Relaxed structures from a DFT study of these cases:
- an O vacancy with 2 N in place of 2 O beside it near the interface of amorphous Al2O3 on amorphous SiO2
- an O vacancy near the interface of amorphous Al2O3 on amorphous SiO2

They can include metastable forms and reference structures, such as a clean host or a free molecule. Learned potentials proposed many of the starting structures, and made any amorphous part.

A periodic cell (Al52N2O145Si35, charge -1, net moment 1 μB), relaxed in HSE06:
234
Lattice="11 0 0 0 11 0 0 0 24.3453" pbc="T T T"
Al 5.21 1.083 0.084
Al 2.234 8.395 0.095
Al 2.333 2.992 0.242
O 0.894 2.003 0.344
O 2.742 6.396 0.298
O 4.023 8.78 0.318
Si 7.007 7.526 0.384
O 3.945 2.255 0.545
Si 8.732 5.207 0.532
O 2.17 10.32 0.548
Al 0.676 0.265 0.703
Al 5.793 4.943 0.657
Al 10.372 2.871 0.851
O 9.337 1.547 1.17
O 7.427 4.421 1.163
O 5.898 6.649 1.245
Al 9.736 7.71 1.369
O 8.001 8.328 1.415
Al 3.631 10.113 1.533
O 4.998 0.215 1.657
O 9.406 6.006 1.803
O 1.768 8.05 1.774
O 2.444 3.75 1.867
O 5.234 4.21 2.139
Al 2.272 6.364 2.071
Al 3.983 3.034 2.25
O 10.814 3.591 2.366
Al 8.341 1.304 2.52
O 0.468 10.916 2.469
O 10.386 8.576 2.685
O 7.365 10.864 2.78
Al 1.11 9.244 2.917
O 6.873 2.281 2.971
Al 6.932 4.128 2.988
O 1.043 5.628 3.038
Al 5.34 6.861 3.021
O 5.724 8.533 3.031
Al 7.342 9.131 3.017
O 2.917 9.996 3.121
Al 5.778 0.869 3.169
Al 10.205 5.119 3.241
O 3.608 6.464 3.31
Al 1.305 3.796 3.415
O 4.255 1.964 3.601
O 8.582 4.116 3.612
Al 0.184 0.936 3.87
O 9.434 1.444 3.949
O 6.322 5.671 3.949
O 1.488 2.067 4.011
O 8.312 8.535 4.334
O 9.862 6.389 4.41
O 2.799 4.058 4.476
Al 10.065 8.122 4.459
O 0.854 8.595 4.574
Al 3.735 10.378 4.613
O 5.42 10.98 4.674
Al 9.419 3.094 4.784
O 10.928 4.065 4.8
Al 3.08 5.713 4.943
Al 3.072 2.321 4.999
O 0.029 10.945 5.356
O 3.434 8.857 5.456
O 2.822 0.538 5.567
Al 6.202 6.032 5.778
O 5.987 7.904 5.921
O 8.01 10.394 5.928
O 4.425 5.712 6.035
Al 9.334 5.932 5.998
Al 1.828 8.241 5.958
Al 6.464 0.219 6.149
Al 9.41 0.508 6.06
Al 7.822 8.443 6.15
O 10.074 2.156 6.2
O 8.85 4.174 6.242
O 2.023 6.532 6.163
O 7.795 6.586 6.36
O 9.788 8.045 6.409
Al 1.401 0.022 6.501
O 7.161 1.782 6.492
Al 4.655 8.684 6.653
O 3.676 2.823 6.76
Al 10.76 3.8 6.787
O 6.217 4.459 6.775
Al 7.503 3.368 7.107
O 10.7 5.672 7.143
O 5.455 10.199 7.162
O 1.467 3.984 7.254
O 1.638 9.451 7.276
Al 4.526 4.372 7.375
O 1.24 1.303 7.652
O 9.697 0.21 7.786
Al 1.616 5.668 7.92
Al 2.347 2.66 7.961
Al 10.315 7.325 8.025
O 7.535 8.988 8.081
O 4.059 8.491 8.317
O 10.314 3.209 8.536
Al 10.684 1.46 8.599
O 3.367 5.344 8.558
O 1.044 7.356 8.569
Al 5.772 9.286 8.778
Al 8.869 10.056 8.789
O 7.817 3.603 8.854
O 9.036 6.18 8.874
Al 2.353 8.862 8.935
O 4.99 3.654 9.074
O 9.651 8.547 9.166
Al 9.351 4.471 9.355
Al 8.074 7.599 9.451
O 2.168 2.525 9.722
O 0.94 5.136 9.732
O 5.489 10.763 9.739
O 6.281 7.886 9.799
O 2.712 10.471 9.788
Al 6.489 3.691 9.948
Al 4.272 5.051 10.145
N 0.051 0.608 10.16
N 8.348 10.963 10.289
Al 1.791 0.914 10.509
O 2.16 7.895 10.591
Al 6.746 0.555 10.729
O 6.084 5.19 10.71
Al 0.814 6.678 10.68
Al 1.543 3.878 10.913
Al 4.155 10.555 10.957
O 9.378 4.393 11.08
Si 9.786 0.219 11.207
O 6.608 2.377 11.197
O 4.26 6.583 11.209
O 8.052 7.123 11.176
Al 6.157 6.913 11.322
O 3.318 4.061 11.459
O 10.593 7.56 11.542
Si 3.299 7.774 11.763
O 4.123 9.098 11.833
O 3.054 0.68 11.902
O 0.924 2.568 11.977
O 5.722 0.068 12.065
O 1.222 5.496 12.097
O 9.519 1.476 12.269
Si 9.208 7.379 12.297
Si 9.134 4.557 12.655
Si 6.591 2.872 12.827
O 6.18 7.573 12.947
Si 10.703 2.289 13.025
O 7.676 3.987 13.043
Si 3.617 3.79 13.074
O 5.2 3.595 13.164
O 9.212 6.049 13.215
O 2.557 7.437 13.161
O 8.639 8.52 13.308
Si 3.113 0.877 13.542
O 10.197 3.726 13.52
Si 1.823 6.036 13.517
Si 5.958 0.194 13.657
O 2.964 2.468 13.736
O 6.805 1.581 13.775
O 2.997 4.991 13.945
Si 7.129 8.383 13.938
O 4.479 0.393 14.244
O 1.984 0.012 14.283
O 6.692 9.931 14.263
O 10.978 1.516 14.414
O 0.741 6.25 14.681
Si 0.878 0.568 15.33
O 7.127 7.669 15.385
O 0.07 10.389 16.041
Si 0.043 6.436 16.122
O 10.459 7.933 16.33
O 9.814 5.417 16.405
O 1.619 1.407 16.485
Si 6.865 7.736 16.962
O 1.162 6.163 17.241
Si 10.669 9.301 17.161
O 5.426 7.085 17.333
O 6.998 9.318 17.424
O 8.173 1.082 17.552
O 1.434 3.641 17.747
Si 8.897 5.45 17.747
O 7.851 6.667 17.665
O 3.123 7.977 17.841
Si 1.677 2.072 17.935
O 8.253 3.935 17.855
O 9.391 9.821 17.988
Si 7.939 10.505 18.083
O 3.411 5.414 18.248
Si 1.809 5.116 18.267
Si 4.184 6.851 18.309
O 0.756 9.039 18.314
Si 8.028 2.452 18.492
O 3.13 1.889 18.63
Si 2.254 8.887 18.832
O 2.929 10.333 18.812
O 0.609 1.345 18.942
O 9.798 5.921 19.012
O 6.516 2.279 19.073
O 7.269 10.783 19.547
Si 3.295 0.642 19.65
O 9.03 2.36 19.776
O 1.159 5.263 19.753
O 4.588 7.079 19.874
O 4.794 0.506 20.125
Si 6.308 1 20.066
Si 10.685 5.644 20.343
O 2.325 8.223 20.312
Si 0.67 1.118 20.569
O 2.238 0.805 20.884
O 10.664 0.006 21.14
O 9.771 4.552 21.097
Si 3.582 7.525 21.077
Si 9.652 2.973 21.154
O 0.19 2.474 21.29
O 6.604 1.479 21.548
O 10.915 6.723 21.493
O 3.184 6.273 21.999
O 4.342 8.606 22.005
O 9.799 8.85 22.158
O 8.772 2.539 22.427
Si 9.9 10.419 22.471
Si 10.908 7.798 22.697
O 8.398 10.991 22.669
Si 7.65 1.418 22.766
O 1.409 8.33 22.946
O 2.334 4.139 23.33
Si 4.941 9.221 23.35
O 4.932 10.801 23.313
Si 3.264 5.437 23.38
O 4.806 5.003 23.638
O 6.377 8.52 23.661
O 10.688 10.612 23.835
O 7.897 6.353 24.013
O 6.781 1.714 24.088
O 9.769 4.214 24.243
O 10.423 7.375 24.185

A periodic cell (Al52N2O145Si35, charge -2), relaxed in HSE06:
234
Lattice="11 0 0 0 11 0 0 0 24.3453" pbc="T T T"
Al 5.201 1.085 0.081
Al 2.217 8.434 0.111
Al 2.313 2.984 0.241
O 0.868 1.999 0.329
O 2.734 6.406 0.311
O 4.008 8.8 0.314
Si 6.992 7.533 0.388
O 3.922 2.241 0.523
Si 8.717 5.219 0.523
O 2.161 10.339 0.588
Al 5.77 4.951 0.656
Al 0.656 0.274 0.756
Al 10.352 2.882 0.837
O 9.307 1.559 1.132
O 7.411 4.429 1.144
O 5.886 6.652 1.246
Al 9.729 7.72 1.374
O 7.998 8.341 1.403
Al 3.636 10.109 1.568
O 4.995 0.224 1.655
O 9.393 6.015 1.792
O 1.774 8.074 1.79
O 2.424 3.704 1.873
O 5.214 4.175 2.107
Al 2.273 6.391 2.086
Al 3.966 3.005 2.245
O 10.803 3.611 2.336
Al 8.335 1.321 2.506
O 0.453 10.931 2.522
O 10.388 8.584 2.685
O 7.363 10.878 2.777
O 5.702 8.579 2.948
Al 1.106 9.261 2.943
O 6.855 2.284 2.958
Al 6.92 4.123 2.967
O 1.048 5.627 3.02
Al 5.332 6.903 3.043
Al 7.335 9.146 3.01
Al 5.773 0.869 3.175
Al 10.198 5.123 3.23
O 2.922 10.004 3.152
O 3.604 6.48 3.328
Al 1.286 3.785 3.411
O 4.23 1.944 3.605
O 8.569 4.125 3.598
O 9.427 1.492 3.904
O 6.289 5.644 3.891
Al 0.131 0.922 3.957
O 1.448 2.057 4.036
O 8.288 8.521 4.314
O 9.877 6.396 4.387
O 2.783 4.047 4.471
Al 10.042 8.133 4.465
O 0.839 8.618 4.595
Al 3.729 10.386 4.658
O 5.424 10.992 4.688
Al 9.421 3.102 4.77
O 10.926 4.08 4.769
Al 3.034 2.308 5.004
Al 3.066 5.699 4.955
O 10.929 10.934 5.442
O 3.425 8.863 5.484
O 2.77 0.528 5.582
Al 6.178 5.96 5.71
O 5.915 7.827 5.717
O 4.414 5.657 6.042
Al 9.351 5.967 5.993
Al 1.826 8.245 5.969
O 8.016 10.311 5.989
Al 6.499 0.164 6.157
Al 9.289 0.555 6.237
O 10.104 2.168 6.181
O 8.876 4.179 6.231
O 2.02 6.535 6.169
Al 7.759 8.366 6.161
O 7.753 6.504 6.255
O 9.761 7.958 6.383
Al 1.345 0.014 6.525
O 7.354 1.702 6.46
Al 4.701 8.622 6.628
O 6.199 4.33 6.668
O 3.664 2.783 6.763
Al 10.755 3.813 6.776
Al 7.545 3.346 7.079
O 5.442 10.177 7.136
O 1.47 3.968 7.242
O 10.709 5.664 7.154
O 1.607 9.441 7.298
Al 4.531 4.325 7.364
O 1.214 1.298 7.677
Al 1.597 5.653 7.927
O 7.286 8.579 7.934
O 9.61 0.364 7.953
Al 2.337 2.641 7.968
Al 10.284 7.357 8.029
O 4.068 8.45 8.288
O 3.369 5.321 8.549
O 10.311 3.282 8.55
O 1.014 7.351 8.599
Al 10.71 1.572 8.674
O 7.815 3.643 8.82
Al 5.788 9.266 8.763
O 9.017 6.263 8.85
Al 2.389 8.851 8.93
O 5.009 3.646 9.061
O 9.608 8.65 9.079
Al 9.323 4.557 9.335
Al 8.007 7.738 9.396
Al 9.595 10.347 9.386
O 2.093 2.478 9.725
O 0.971 5.128 9.726
O 5.553 10.78 9.72
O 2.729 10.465 9.771
Al 6.507 3.683 9.946
O 6.241 8.051 9.979
Al 4.29 5.063 10.13
N 10.96 0.477 10.175
Al 1.729 0.84 10.539
Al 0.832 6.688 10.644
O 2.19 7.896 10.577
O 6.101 5.209 10.673
N 8.443 10.798 10.701
Al 6.834 0.482 10.774
Al 1.559 3.872 10.909
Al 4.192 10.572 10.936
O 9.358 4.461 11.057
O 8.064 7.147 11.127
O 6.664 2.375 11.19
O 4.269 6.574 11.223
Al 6.181 6.929 11.34
O 3.34 4.046 11.428
O 10.596 7.571 11.488
Si 9.875 0.139 11.742
Si 3.322 7.784 11.759
O 4.125 9.12 11.836
O 3.025 0.655 11.893
O 0.946 2.558 11.971
O 5.674 0.121 12.056
O 1.25 5.512 12.076
O 9.483 1.715 12.286
Si 9.206 7.414 12.25
Si 9.158 4.599 12.641
Si 6.643 2.864 12.814
Si 3.662 3.792 13.041
O 6.186 7.516 12.992
Si 10.727 2.388 13.055
O 5.248 3.614 13.122
O 7.735 3.968 13.082
O 9.196 6.096 13.19
O 2.575 7.449 13.159
O 8.632 8.527 13.294
Si 3.1 0.876 13.526
O 10.309 3.873 13.495
Si 1.851 6.041 13.497
Si 5.93 0.195 13.646
O 3.012 2.474 13.711
O 6.787 1.575 13.784
O 3.029 4.992 13.913
Si 7.137 8.38 13.932
O 4.452 0.369 14.248
O 6.662 9.921 14.236
O 1.95 0.06 14.287
O 10.995 1.674 14.488
O 0.782 6.253 14.681
Si 0.854 0.626 15.327
O 7.154 7.699 15.404
O 0.02 10.451 16.029
Si 0.064 6.457 16.105
O 10.496 7.961 16.313
O 9.823 5.452 16.401
O 1.63 1.39 16.521
Si 6.873 7.755 16.971
Si 10.675 9.337 17.136
O 1.164 6.174 17.247
O 5.435 7.101 17.349
O 6.994 9.336 17.445
O 8.194 1.095 17.562
Si 8.913 5.475 17.746
O 7.856 6.684 17.681
O 1.439 3.646 17.763
O 3.129 7.996 17.842
O 8.281 3.953 17.86
Si 1.685 2.076 17.955
O 9.395 9.817 17.99
Si 7.951 10.517 18.089
O 3.413 5.428 18.247
Si 1.811 5.127 18.27
Si 4.185 6.867 18.314
O 0.776 9.096 18.284
Si 8.053 2.469 18.495
O 3.14 1.906 18.654
Si 2.259 8.909 18.831
O 2.956 10.343 18.851
O 0.626 1.352 18.977
O 9.812 5.945 19.014
O 6.539 2.299 19.075
O 7.289 10.803 19.556
Si 3.313 0.662 19.675
O 9.05 2.373 19.783
O 1.166 5.276 19.758
O 4.572 7.088 19.885
O 4.816 0.535 20.137
Si 6.331 1.023 20.072
Si 10.692 5.662 20.347
O 2.304 8.225 20.304
Si 0.693 1.141 20.605
O 2.263 0.832 20.915
O 9.77 4.57 21.095
Si 3.558 7.534 21.083
O 10.695 0.036 21.201
Si 9.664 2.99 21.163
O 0.208 2.507 21.304
O 10.921 6.738 21.499
O 6.631 1.502 21.551
O 3.157 6.283 22.006
O 4.32 8.618 22.004
O 9.806 8.867 22.159
O 8.788 2.548 22.434
Si 9.91 10.429 22.512
O 8.409 0.006 22.691
Si 10.911 7.814 22.705
Si 7.661 1.433 22.782
O 1.412 8.352 22.951
O 2.317 4.15 23.343
Si 4.929 9.229 23.349
O 4.94 10.808 23.297
Si 3.246 5.449 23.392
O 4.791 5.019 23.628
O 6.359 8.519 23.657
O 10.679 10.581 23.892
O 7.887 6.369 24.005
O 6.769 1.728 24.087
O 9.753 4.23 24.226
O 10.428 7.39 24.19

A periodic cell (Al52N2O145Si35, charge +4), relaxed in HSE06:
234
Lattice="11 0 0 0 11 0 0 0 24.3453" pbc="T T T"
Al 5.452 0.998 0.047
Al 2.519 2.796 0.102
O 3.966 8.849 0.206
O 0.975 1.968 0.278
Si 7.029 7.393 0.27
O 3.17 6.025 0.384
O 4.146 2.118 0.475
Si 8.812 5.151 0.507
O 2.175 10.495 0.609
Al 5.958 4.818 0.687
Al 0.508 0.315 0.827
Al 10.551 2.865 0.858
Al 9.834 7.807 1.086
O 9.737 1.374 1.24
O 8.062 8.282 1.218
O 6.001 6.553 1.266
O 7.617 4.39 1.37
Al 3.705 10.158 1.468
O 1.866 8.027 1.558
O 5.147 0.141 1.668
O 9.552 6.078 1.659
O 2.553 3.379 1.837
Al 2.569 6.433 1.92
Al 4.161 2.816 2.157
O 5.344 4.083 2.178
O 10.87 3.661 2.445
Al 8.518 1.178 2.456
O 10.542 8.416 2.545
O 0.55 10.804 2.577
O 7.536 10.749 2.743
Al 10.669 5.381 2.81
Al 7.452 9.021 2.806
Al 1.259 9.152 2.82
O 7.04 2.142 2.906
O 1.397 5.56 2.927
Al 5.471 6.793 3.001
Al 6.967 3.979 3.092
O 5.86 8.455 3.105
O 3.056 9.86 3.089
Al 5.95 0.737 3.172
Al 1.525 3.626 3.257
O 3.741 6.493 3.319
O 4.386 1.86 3.63
Al 0.238 0.818 3.947
O 9.556 1.364 3.905
O 6.406 5.627 4.006
O 1.511 1.999 4.117
O 8.435 8.317 4.073
O 8.261 3.891 4.32
O 10.111 6.163 4.262
Al 10.213 7.941 4.275
O 2.823 3.991 4.482
O 1.011 8.429 4.472
Al 3.888 10.244 4.564
O 5.568 10.809 4.692
Al 3.135 5.668 4.838
Al 3.17 2.248 4.985
Al 9.213 2.542 5.176
O 10.613 3.693 5.24
Al 9.215 5.077 5.32
O 0.213 10.758 5.419
O 3.014 0.435 5.571
O 3.619 8.77 5.552
Al 6.281 5.862 5.806
Al 7.938 8.213 5.767
Al 1.947 8.189 5.908
O 4.472 5.611 5.961
O 7.968 10.036 6.038
Al 6.542 0.06 6.18
O 8.24 6.374 6.17
O 2.065 6.483 6.174
O 6.218 7.656 6.201
O 9.836 8.377 6.171
Al 9.671 10.361 6.345
O 9.536 1.283 6.497
O 6.821 1.709 6.509
Al 1.605 10.959 6.47
O 8.815 3.799 6.728
O 3.635 2.792 6.791
Al 4.834 8.547 6.762
Al 10.696 3.871 6.999
O 6.224 4.522 7.055
O 10.731 5.636 7.113
Al 7.279 3.157 7.266
O 1.415 3.881 7.318
O 1.719 9.38 7.302
O 5.723 9.999 7.341
Al 4.424 4.387 7.351
O 1.222 1.209 7.633
Al 9.629 6.92 7.555
Al 1.558 5.583 7.755
Al 10.451 1.284 7.965
Al 2.315 2.592 8.003
O 10.119 10.512 8.163
O 3.295 5.501 8.429
O 4.006 8.649 8.4
O 8.587 8.261 8.515
O 10.257 2.92 8.62
O 0.042 7.635 8.695
O 8.704 5.773 8.85
Al 2.441 9.242 8.953
Al 5.479 9.488 9.009
O 7.555 3.206 9.059
O 4.67 3.641 9.113
Al 10.052 9.005 9.162
Al 9.093 4.101 9.353
Al 7.681 7.086 9.445
O 0.948 5.295 9.558
O 6.191 8.058 9.728
O 5.35 0.049 9.819
O 1.937 2.652 9.763
Al 6.178 3.793 9.931
O 2.581 10.806 9.863
Al 4.016 5.164 10.051
Al 0.496 6.838 10.335
O 1.923 8.059 10.286
O 5.865 5.426 10.426
N 10.39 10.313 10.635
O 8.105 0.615 10.739
N 10.97 0.426 10.75
Al 1.763 1.246 10.776
Al 6.434 0.944 10.879
Al 1.329 4.091 10.896
O 10.132 7.83 11.044
O 9.447 4.191 11.051
O 4.005 6.68 11.129
Al 4.036 10.793 11.096
O 7.737 6.937 11.188
O 6.216 2.659 11.327
Al 5.849 7.09 11.322
O 3.997 9.142 11.43
O 3.108 4.204 11.451
Si 3.025 7.907 11.53
Si 9.427 0.492 11.555
O 0.914 5.724 11.913
O 0.784 2.53 12.021
O 2.977 0.85 12.064
Si 8.963 7.445 12.128
O 5.537 0.218 12.179
Si 9.117 4.605 12.583
O 9.623 1.19 12.935
Si 6.375 3.212 12.932
O 7.588 4.217 12.926
O 2.205 7.711 12.888
O 5.963 7.883 12.868
O 9.336 6.145 12.968
O 8.456 8.67 13.043
Si 3.447 4.069 13.091
O 5.052 4.059 13.233
Si 10.768 2.356 13.364
Si 1.523 6.296 13.363
O 10.084 3.772 13.546
Si 3.036 1.104 13.728
Si 5.856 0.427 13.78
O 6.622 1.872 13.792
O 2.913 2.709 13.782
O 2.712 5.286 13.805
Si 6.994 8.589 13.881
O 6.703 10.173 14.226
O 1.871 0.194 14.315
O 4.398 0.597 14.407
O 0.484 6.518 14.522
O 0.163 1.879 14.822
O 7.117 7.819 15.259
Si 0.922 0.647 15.585
Si 10.947 6.511 16.074
O 0.029 10.442 16.088
O 9.74 5.452 16.272
O 10.395 7.995 16.383
O 1.835 1.229 16.736
Si 6.872 7.83 16.882
O 1.19 6.108 16.991
O 5.403 7.249 17.183
Si 10.674 9.332 17.247
O 7.076 9.394 17.341
O 7.796 6.677 17.509
O 8.17 1.121 17.555
O 1.681 3.615 17.629
Si 8.846 5.467 17.648
O 8.241 3.949 17.834
O 3.199 8.201 17.873
Si 1.887 2.1 18.102
Si 1.88 5.148 18.091
O 3.441 5.572 18.084
O 9.436 9.885 18.087
Si 7.977 10.551 18.106
Si 4.219 6.994 18.233
O 0.788 9.024 18.342
Si 8.05 2.476 18.525
O 3.335 1.895 18.774
O 9.806 6.006 18.834
Si 2.256 8.913 18.964
O 0.798 1.515 19.171
O 6.577 2.276 19.193
O 2.755 10.394 19.249
O 1.159 5.264 19.541
O 7.346 10.771 19.582
O 9.116 2.376 19.759
O 4.689 7.082 19.795
Si 3.398 0.711 19.885
Si 6.389 0.965 20.146
Si 10.708 5.692 20.14
O 4.904 0.4 20.222
O 2.348 8.004 20.304
Si 0.873 1.304 20.804
O 9.782 4.648 20.938
Si 3.685 7.427 21.032
O 2.459 1.154 21.149
Si 9.664 3.081 21.122
O 10.987 6.79 21.256
O 0.084 0.059 21.454
O 0.169 2.587 21.462
O 6.679 1.37 21.659
O 4.329 8.639 21.905
O 3.458 6.188 22.034
O 9.874 8.902 22.055
O 8.707 2.764 22.383
Si 10.955 7.777 22.503
Si 10.106 10.399 22.568
O 8.714 0.172 22.745
Si 7.803 1.493 22.781
O 1.446 8.31 22.849
O 2.606 3.971 23.236
Si 4.97 9.168 23.249
Si 3.578 5.245 23.345
O 5.133 10.735 23.3
O 5.126 4.77 23.573
O 6.332 8.334 23.569
O 10.416 7.24 23.944
O 7.878 6.161 23.962
O 10.724 10.24 24.075
O 7.029 1.672 24.201
O 9.865 4.143 24.285
Al 2.145 8.799 24.292

A periodic cell (Al52N2O145Si35, charge +2), relaxed in HSE06:
234
Lattice="11 0 0 0 11 0 0 0 24.3453" pbc="T T T"
Al 5.428 1.001 0.082
Al 2.503 2.818 0.147
O 3.978 8.843 0.243
O 0.963 1.981 0.295
Si 7.022 7.394 0.3
O 3.137 6.049 0.41
O 4.126 2.126 0.503
Si 8.793 5.139 0.516
O 2.196 10.495 0.61
Al 5.933 4.815 0.71
Al 0.538 0.319 0.825
Al 10.525 2.859 0.882
Al 9.81 7.784 1.155
O 8.049 8.283 1.248
O 9.694 1.385 1.267
O 5.988 6.548 1.276
O 7.593 4.379 1.357
Al 3.708 10.149 1.515
O 1.865 8.042 1.593
O 5.142 0.15 1.691
O 9.539 6.053 1.673
O 2.543 3.406 1.862
Al 2.544 6.436 1.966
Al 4.142 2.827 2.199
O 5.333 4.079 2.192
Al 8.511 1.195 2.52
O 10.863 3.642 2.451
O 10.532 8.436 2.577
O 0.554 10.822 2.562
Al 7.434 9.036 2.846
O 7.522 10.765 2.767
O 7.025 2.156 2.934
Al 10.628 5.345 2.854
O 1.357 5.554 2.923
Al 1.245 9.162 2.861
Al 5.456 6.798 3.027
Al 6.974 3.998 3.119
O 5.83 8.467 3.066
O 3.045 9.878 3.12
Al 5.935 0.752 3.213
Al 1.515 3.652 3.3
O 3.726 6.491 3.345
O 4.38 1.861 3.651
Al 0.255 0.845 3.938
O 9.558 1.371 3.958
O 6.392 5.619 3.998
O 1.53 2.016 4.103
O 8.422 8.328 4.084
O 8.341 3.927 4.249
O 10.104 6.185 4.263
Al 10.208 7.949 4.331
O 2.844 4.009 4.491
O 1.024 8.422 4.487
Al 3.871 10.257 4.612
O 5.558 10.816 4.721
Al 3.166 5.675 4.905
Al 3.17 2.256 5.028
Al 9.271 2.6 5.216
O 10.674 3.749 5.217
Al 9.228 5.114 5.348
O 0.212 10.774 5.362
O 2.977 0.439 5.583
O 3.635 8.765 5.556
Al 6.335 5.88 5.825
Al 7.978 8.22 5.808
Al 1.959 8.201 5.931
O 4.514 5.641 5.995
O 8.005 10.079 6.003
O 8.174 6.352 6.122
Al 6.55 0.051 6.217
O 2.098 6.498 6.205
O 6.228 7.693 6.177
O 9.838 8.274 6.155
Al 9.658 10.6 6.3
O 6.857 1.698 6.526
Al 1.551 10.974 6.504
O 9.635 1.418 6.594
O 8.827 3.822 6.657
O 3.681 2.799 6.783
Al 4.84 8.539 6.785
Al 10.744 3.881 7.005
O 6.257 4.491 7.015
O 10.748 5.663 7.113
Al 7.332 3.153 7.279
O 1.479 3.92 7.278
O 1.733 9.381 7.289
Al 4.483 4.376 7.377
O 5.745 9.979 7.367
O 1.258 1.277 7.594
Al 9.729 7.003 7.612
Al 1.597 5.588 7.796
O 10.228 10.486 7.943
Al 2.347 2.616 7.999
Al 10.527 1.284 8.237
O 3.993 8.636 8.402
O 3.346 5.464 8.456
O 8.636 8.35 8.512
O 10.311 3.087 8.597
O 0.049 7.705 8.749
O 8.746 5.855 8.84
O 7.628 3.255 9.049
Al 2.404 9.231 8.97
Al 5.464 9.456 9.045
O 4.762 3.625 9.111
Al 10.104 9.196 9.127
Al 9.145 4.19 9.365
Al 7.791 7.193 9.486
O 0.976 5.33 9.568
O 2.024 2.683 9.745
O 6.212 8.014 9.721
O 5.329 0.034 9.807
O 2.567 10.811 9.801
Al 6.251 3.737 9.977
N 10.845 0.8 10.072
Al 4.077 5.119 10.081
O 1.965 8.014 10.291
Al 0.502 6.87 10.368
O 5.894 5.334 10.546
O 8.088 0.338 10.629
N 10.638 10.25 10.559
Al 1.58 1.22 10.665
Al 6.492 0.814 10.882
Al 1.379 4.078 10.877
Al 3.965 10.822 11.036
O 9.368 4.29 11.074
O 4.054 6.671 11.105
Si 9.59 0.419 11.166
O 7.768 6.947 11.218
O 10.186 7.715 11.202
O 6.315 2.558 11.329
Al 5.893 7.024 11.321
O 4.005 9.159 11.385
O 3.155 4.193 11.46
Si 3.072 7.894 11.516
O 0.96 5.678 11.938
O 2.869 0.821 12.018
O 0.802 2.597 11.953
O 5.491 0.192 12.167
Si 8.985 7.403 12.217
O 9.657 1.2 12.559
Si 9.073 4.588 12.628
Si 6.396 3.103 12.939
O 2.292 7.663 12.898
O 5.93 7.811 12.878
O 7.559 4.16 12.998
Si 3.447 3.997 13.093
O 9.254 6.104 13.111
O 8.428 8.605 13.134
Si 10.704 2.298 13.181
O 5.043 3.896 13.252
Si 1.587 6.257 13.355
O 10.057 3.71 13.526
Si 2.98 1.057 13.666
Si 5.811 0.368 13.759
O 6.64 1.773 13.818
O 2.839 2.661 13.776
O 2.763 5.239 13.831
Si 6.951 8.531 13.885
O 1.878 0.116 14.33
O 6.6 10.093 14.254
O 4.351 0.589 14.369
O 0.554 6.497 14.535
O 0.039 1.728 14.638
O 7.045 7.761 15.279
Si 0.844 0.614 15.488
Si 10.977 6.502 16.057
O -0.001 10.409 16.085
O 9.79 5.424 16.294
O 10.372 7.966 16.375
O 1.674 1.302 16.656
Si 6.863 7.799 16.887
O 1.197 6.16 17.038
Si 10.655 9.305 17.231
O 5.413 7.212 17.261
O 7.072 9.367 17.347
O 7.813 6.658 17.506
O 8.183 1.103 17.557
O 1.63 3.656 17.637
Si 8.874 5.462 17.647
O 8.264 3.942 17.833
O 3.207 8.195 17.91
Si 1.808 2.117 18.031
Si 1.859 5.171 18.123
O 9.427 9.856 18.099
Si 7.972 10.529 18.097
O 3.428 5.565 18.15
Si 4.214 6.983 18.287
O 0.769 8.985 18.332
Si 8.056 2.467 18.508
O 3.273 1.873 18.666
O 9.799 6.014 18.859
Si 2.23 8.904 18.968
O 0.745 1.546 19.135
O 6.572 2.279 19.158
O 2.703 10.395 19.24
O 1.145 5.279 19.581
O 7.315 10.765 19.564
Si 3.356 0.732 19.816
O 9.097 2.371 19.764
O 4.67 7.086 19.852
Si 6.363 0.97 20.109
O 4.865 0.435 20.153
Si 10.691 5.704 20.172
O 2.323 8.019 20.328
Si 0.843 1.332 20.761
O 9.749 4.654 20.949
O 2.435 1.203 21.084
Si 9.634 3.087 21.124
Si 3.652 7.443 21.072
O 10.966 6.781 21.314
O 0.057 0.074 21.385
O 0.142 2.598 21.457
O 6.645 1.368 21.624
O 4.305 8.649 21.944
O 3.417 6.201 22.067
O 9.886 8.923 22.051
O 8.661 2.773 22.371
Si 10.948 7.799 22.542
Si 10.101 10.434 22.534
O 8.691 0.183 22.697
Si 7.762 1.493 22.757
O 1.448 8.313 22.881
O 2.583 3.983 23.267
Si 4.968 9.17 23.285
O 5.13 10.738 23.32
Si 3.547 5.261 23.382
O 5.097 4.789 23.593
O 6.331 8.333 23.584
O 7.883 6.176 23.975
O 10.402 7.299 23.987
O 10.747 10.327 24.017
O 6.991 1.68 24.169
O 9.846 4.133 24.286
Al 2.158 8.787 24.329
